B3LYP-D4/C-PCM gives the third intermediate in the aqueous cleavage of the Si-O bond of SiF3-OAl(OH)3⁻ (a cluster model of a silicate of Al) by HF2⁻ (3 further explicit waters, etchant at 1 mol/L, associative path; at this point: adduct) (remark: continuum solvation is poor at so high a charge) a Si-O distance (bond to the leaving group) of 1.880 Å.

RPBE//r2SCAN+rVV10 predicts that the ligand transfer F* + Si(CH3)3(NMe2) → NMe2* + SiF(CH3)3, which hands NMe2 to a top Si atom (originally bonded to 3 O and 1 F) on amorphous SiO2 with 4.1 F per nm² (1.45 nm² cell) (remark: not checked against measurements; one patch of a glass that a learned potential made; the surface is metastable, as it has a lower form) has an adsorption energy before reaction (negative if bound) of 0.53 eV, a reaction energy (from the separated reactants to the separated products) of -0.30 eV, a reaction energy (from the separated reactants to the adsorbed products, before desorption) of 0.53 eV and a desorption energy of the gaseous product of -0.83 eV.

r2SCAN gives a Zn atom (bonded to 4 O; 3.10 Å from the defect) at two interstitial H from a split H2 (charge 0; as one H on metal and a hydroxyl; the metals nearest to either H are Zn at 1.7 Å, In at 2.1 Å, In at 2.6 Å, In at 2.8 Å and In at 2.9 Å) in non-crystalline In-Zn oxide of metal composition In:Zn = 2:1 (remark: not checked against measurements; a learned potential made the glass; with the core hole its sign may differ) an initial-state Zn 1s binding-energy shift (relative to its element's mean in the defect-free film) of -0.15 eV and an initial-state Zn 1s binding-energy shift (relative to the same atom without the defect) of -0.04 eV.

PBEsol on HSE06 geometries gives the Si-N pair (Si_C–N_C) in cubic diamond (C) (charge 0, spin 1/2, about Cs symmetry, nucleus: N with 2 C at 1.44 Å and 1 Si at 1.65 Å, part of the defect, 2.04 Å from the atom with the most spin) an isotropic ¹⁴N hyperfine coupling a of 86.3 MHz, an axial ¹⁴N hyperfine coupling b (A∥ = a + 2b) of 9.66 MHz and a net spin on the atom (in its Voronoi cell) of 0.179 electrons.